compound; space group; system; method; HSE06 hole conductivity mass m*_cond [mₑ]
Nowotny–Juza LiZnP; -; carriers: holes; a thermal average over PBEsol's bands (fitted to HSE06's, with spin-orbit coupling); 0.443
6R-PbI2; R-3m; carriers: holes; a thermal average over PBEsol's bands (fitted to HSE06's, with spin-orbit coupling); 0.696
zinc-blende ZnS; -; carriers: holes; a thermal average over PBEsol's bands (fitted to HSE06's, with spin-orbit coupling); 0.884
NaScS2; R-3m; carriers: holes; a thermal average over PBEsol's bands (fitted to HSE06's, with spin-orbit coupling); 0.790